Calculated properties

optB88-vdW gives SnGe₂Se₆ (C2/m, #12) (at the lattice parameters of SnPt₂Se₆) an electronic density of states near the Fermi level (within about 0.2 eV) of 0.454 states/eV per atom.

DFT-LDA gives MgPt₂Zn (P4/mmm, #123) an electronic density of states near the Fermi level (within about 0.2 eV) of 0.231 states/eV per atom.